1. Ir adatom on a pseudomorphic monolayer of Cu on Ir(111): r2SCAN+rVV10 (remark: it's partly embedded in the top layer; the added element's arrangement is assumed) energy change when the adatom swaps with a surface atom -1.199 eV
2. α-Al2O3 (R-3c), Re_Al, spin-polarized, total moment 1 μB at charge state -3 and 0 μB at charge state -4: HISS (remark: one charge is never the lowest (negative U); an unsure charge correction; such values missed their lab check) vertical PL energy, conduction band electron captured by the defect at q = -3 0.49 eV, vertical optical transition energy for electron ionization at q = -4 3.18 eV, classical (Franck-Condon) emission energy for radiative hole capture at charge -4 6.26 eV, vertical photoionisation energy for hole release from charge state -3 8.95 eV
3. ferroelectric Pca2_1 HfO2(001) film sandwiched between Ti-terminated TiN(111) electrodes under short-circuit conditions, 8 cation planes thick, rock-salt TiN strained to fit the film, abrupt single-domain model, polarization counted from cubic fluorite, with 1/2 O removed for each outermost cation at its top interface, at the bottom electrode: r2SCAN+rVV10 (remark: this method missed its lab check; electrons in the film probably pin an interface's barrier; includes any change in the interface's bonding) switching-induced shift of the electron injection barrier (P away from minus toward the electrode) -0.26 eV
4. low quartz (SiO2), Sn_Si-H_i pair, spin-polarized, total moment 0 μB at charge state +1 and 1 μB at charge state 0: DD-r2SCAN offset ΔQ of the potential energy curve minima for charge states +1 and 0 8.21 amu^½ Å, maximum ionic displacement between the +1 and 0 charge states 0.72 Å
5. aqueous conversion of [Ru(C2H6NO)(C2H7NO)(H2O)2]²⁺ (octahedral, doublet, ligand bound by 1 alcohol O, 1 alcohol OH and 2 amine N, protonated at coordinated alcohol O) to [Ru(C2H6NO)(C2H7NO)(H2O)3]²⁺ (octahedral, doublet, ligand bound by 1 alcohol O and 2 amine N, protonated at alcohol O), balanced by liquid water; ligand, in any protonation state: ethanolamine: r2SCAN-D4/SMD//B3LYP-D4 with no outer waters (remark: not checked against measurements) standard Gibbs free energy change at 25 °C 22.8 kJ/mol
6. Ti2N (P42/mnm), I_i, lowest-energy site, I coordinated by 8 Ti and 3 N, host Ti/N atoms pushed off their lattice sites: r²SCAN minimum I-Ti distance 2.41 Å, minimum I-N distance 2.80 Å, distance from I to the nearest ideal Ti lattice site (vacant) 1.73 Å, d(I–nearest vacant N site) 2.2 Å
7. (100)-oriented Si0.5Ge0.5 with a bare surface (tilted dimers, p(2×2) superstructure), C atom (bonded to 2 H, C and S) of intact adsorbed EtSH, at a coverage of 0.82/nm²: r2SCAN ΔSCF on r2SCAN+rVV10 geometries (remark: its lab check passed, but had no case like this; one random arrangement of the alloy; less sure, as electrons probably drifted into a level that the hole pulls down) BE(C 1s) relative to E_vac of the surface prior to adsorption (single-line experimental calibration) 290.66 eV
8. Si3H8* → SiH3SiHSiH3* + H* step on Ni/Si-terminated NiSi(111) carrying 1.9 preadsorbed acetylacetonate (acac) ligands per nm², 1.54 nm² cell, acac: acetylacetonate: rev-vdW-DF2 (remark: this method missed its lab check on clean surfaces' barriers; an adsorbed state may be short-lived) transition-state energy relative to the adsorbed reactant 0.01 eV
9. amorphous In-Ga-O with In:Ga = 3:1, O atom (bonded to 3 In; to 3 In and 1 Ga without the defect; 2.46 Å from the defect) at an O vacancy (charge +2; the missing O was bonded to 4 In; nearest metals In at 2.5 Å, In at 2.6 Å, In at 2.7 Å, In at 2.8 Å and Ga at 2.9 Å): r²SCAN (remark: such values missed their lab check; a learned potential made the glass) C_Q (e²qQ/h) of ¹⁷O 5.46 MHz, quadrupolar asymmetry parameter η_Q 0.78
10. amorphous 2:1:3 indium-gallium-zinc oxide, O atom (bonded to 2 In and 1 Ga; 3.51 Å from the defect) at an O vacancy with one H 3.6 Å away (charge -1; as H on metal; the missing O was bonded to 1 In, 2 Ga and 1 Zn; the metals nearest to the vacant site are Ga at 1.3 Å, In at 1.7 Å, Zn at 2.7 Å, Ga at 3.1 Å and Zn at 3.3 Å): r²SCAN (remark: such values missed their lab check; a learned potential made the glass; metals trap two of the electrons, and in HSE06 such forms are almost never as stable as charge +1) C_Q (e²qQ/h) of ¹⁷O 4.28 MHz, quadrupolar asymmetry parameter η_Q 0.51
11. bare (110)-oriented RuAl surface, ordered monolayer of the alkyne C6H10 (R-C≡CH → RCC* + ½ H2, R = butyl), 2-molecule cell, 3.19 molecules/nm²: optB88-vdW on rev-vdW-DF2 geometries (remark: this kind of calculation missed its lab check; r2SCAN+rVV10's magnetism here may be an artefact; such changes were mostly too negative; noisy by about 0.05 eV) ΔΦ -1.13 eV
12. hexagonal La2O3 (P-3m1), Hf_La-Y_La pair, charge 0, spin 1/2, about C1 symmetry, nucleus: Y with 5 O at 2.22 to 2.43 Å, part of the defect, 3.58 Å from the atom with the most spin: PBEsol on HSE06 geometries atomic spin population (Voronoi partitioning) 0.063 electrons